At the PET-MAD-S 1.6 (machine-learned potential) level, Y2LaGaN (P4/mmm, tetragonal) (remark: without LO-TO splitting) shows a highest Γ-point phonon frequency of 360 cm-1.

At the DFT (PBEsol) level, Mo4W5 (P-3m1, trigonal) (on the lattice of Ta4W5) (remark: without LO-TO splitting) shows a highest Γ-point phonon frequency of 229 cm-1.

According to DFT (PBEsol), Ba2Ag5LaSe5S (Cm, monoclinic) (-0.5% biaxial strain in the (010) plane) (remark: without LO-TO splitting) has a highest Γ-point phonon frequency of 233 cm-1.

According to r2SCAN meta-GGA, RbKBr2F2 (Cmcm) (remark: without LO-TO splitting) has a highest Γ-point phonon frequency of 295 cm-1.

At the r2SCAN meta-GGA level, ZnIn4As4Se (R3m, rhombohedral) (remark: without LO-TO splitting) shows a highest Γ-point phonon frequency of 248 cm-1.

According to GFN1-xTB (tight binding), PbSi5C6 (C222, orthorhombic) (remark: without LO-TO splitting) has a highest Γ-point phonon frequency of 741 cm-1.

At the r2SCAN meta-GGA level, Ti3Mo2 (R-3m, rhombohedral) (-1% biaxial strain in the (0001) plane) (remark: without LO-TO splitting) shows a highest Γ-point phonon frequency of 251 cm-1.

At the PET-MAD-S 1.6 (machine-learned potential) level, chalcopyrite CdSiAs2 (I-42d, tetragonal) (-1% biaxial strain in the (100) plane) (remark: without LO-TO splitting) shows a highest Γ-point phonon frequency of 386 cm-1.

At the r2SCAN meta-GGA level, Zr5W (C2/m, monoclinic) (remark: without LO-TO splitting) shows a highest Γ-point phonon frequency of 198 cm-1.

At the DFT (PBEsol) level, Y2PdAl6 (P-3m1, trigonal) (remark: without LO-TO splitting) shows a highest Γ-point phonon frequency of 329 cm-1.

At the HSE06 hybrid DFT level, InAl2NAs2 (Imm2) (remark: without LO-TO splitting) shows a highest Γ-point phonon frequency of 725 cm-1.

According to DFT (PBEsol), VP (I41md, tetragonal) (remark: without LO-TO splitting) has a highest Γ-point phonon frequency of 410 cm-1.